When substitutional zirconium on the carbon site in 4H-SiC (P6₃mc, No. 186) (4H phase, Zr displaced from the quasi-cubic C site on relaxation, +2 charge state, 1×10²⁰ defects per cm³, without phonon-electron scattering, isotropic average) is calculated with HSE06 (partly with r2SCAN force constants) + T-matrix and Boltzmann transport (remark: the same calculation in r2SCAN missed its lab check on dopants that give free carriers; the defect's scattering is probably a little low; from a small supercell, whose images affect the defect strongly), the reduction of the lattice thermal conductivity at 300 K is 75 % and the added thermal resistivity at 300 K is 6.4 m K/kW.
When gaseous HfH4 (name: hafnium tetrahydride) is calculated with ωB97X-D3(BJ), the Hirshfeld charge on the Hf atom is 0.75 e and the Hirshfeld charge on each H atom is -0.19 e.
We ran LAK on r2SCAN geometries on a Zn atom (bonded to 4 O; 3.95 Å from the defect) at an O vacancy holding one H (charge -1; as H on metal; the missing O was bonded to 2 In and 1 Zn; nearest metals In at 2.0 Å, In at 2.1 Å, Zn at 2.7 Å, Zn at 3.5 Å and In at 3.6 Å) in a-InGaZnO₄ (low density, 5.53 g/cc) (remark: such values missed their lab check; a learned potential made the glass; it may ionize in a larger cell; metals trap two of the electrons, and in HSE06 such forms are almost never as stable as charge +1) and found that its quadrupole coupling C_Q of ⁶⁷Zn is -11.1 MHz.
When the uncharged aqueous species [Hf(C₂H₅O₇P₂)(OH)(H₂O)₃] (pentagonal bipyramidal, singlet, ligand bound by 3 phosphoryl O, protonated at alcohol O and phosphoryl O; ligand, in any protonation state: 1-hydroxyethane-1,1-diphosphonate) is calculated with B3LYP-D4/C-PCM with no outer waters, the O-H bond length of the most positive H is 0.972 Å, the zero-point energy is 484.6 kJ/mol and the coordination number of Hf is 7.